Calculated properties

We ran HSE06 on r²SCAN geometries on a Ga atom (bonded to 4 O at 1.85 to 1.93 Å) in low-density non-crystalline InGaZnO4 (mass density 5.24 g/cm³) (defect-free quenched configuration #2) (remark: such values missed their lab check; a learned potential made the glass) and found that its ⁷¹Ga quadrupolar coupling constant C_Q is -19.0 MHz.